Calculated properties

According to r2SCAN with HSE06 band edges + a polaron self-interaction correction, substitutional Y on the Hf site (Y_Hf) in baddeleyite-type hafnium dioxide (remark: a charge may not be stable; less sure for a partly filled d or f shell; the host's gap may be too narrow; the carriers probably lie mostly on the host's atoms; this method missed its lab check) has an acceptor level (0/-) above Ev of 0.75 eV and an acceptor level (0/-) below Ec of 4.93 eV.